Simulation summary

According to hybrid DFT (HSE06), interstitial H near the interface of SiO$_2$ with GaN of either polarity (1.5 Å into the amorphous SiO2 from interface 1, the Ga face, (0001), of GaN against SiO2, bonded to 1 O at charge +1, bonded to 1 Ga at charge -1) (remark: one site in one model; a metastable level; the H stays a proton, with its electrons on the stack's own atoms; this method missed its lab check) has a transition level above valence band of GaN (+1/0) of 2.97 eV, a transition level below conduction band of GaN (+1/0) of 0.24 eV, a transition level above valence band of amorphous SiO2 (+1/0) of 4.02 eV, a transition level below conduction band of amorphous SiO2 (+1/0) of 3.45 eV, a transition level above valence band of GaN (0/-1) of 2.12 eV and a transition level below conduction band of GaN (0/-1) of 1.10 eV.

At the DFT (r2SCAN) level, a Ge_Ga substituent at a Ga dangling-bond site with three N back-bonds near the Si$_3$N$_4$/polar-GaN interfaces (0.6 Å deep in GaN, interface 1, Ga-face (0001) GaN/Si$_3$N$_4$) (remark: one site in one model; the same calculation in HSE06 missed its lab check) shows a transition level above valence band of GaN (+2/+1) of 0.35 eV and a transition level above valence band of GaN (+1/0) of 0.86 eV.

According to hybrid DFT (HSE06), an Al vacancy near the interface of pseudomorphic Al$_{0.5}$Ga$_{0.5}$N on GaN(0001) (3.5-Å depth in Al$_{0.5}$Ga$_{0.5}$N relative to interface 2, where Al$_{0.5}$Ga$_{0.5}$N meets the (000$\bar{1}$) N-face of GaN, 4 bonds to N) (remark: one site in one model; the defect moves or rebonds away from this site; not converged with the cell's size; this method missed its lab check) has a transition level above valence band of GaN (+3/0) of 0.70 eV, a transition level below conduction band of GaN (+3/0) of 2.51 eV, a transition level above valence band of Al0.5Ga0.5N (+3/0) of 1.11 eV and a transition level below conduction band of Al0.5Ga0.5N (+3/0) of 3.04 eV.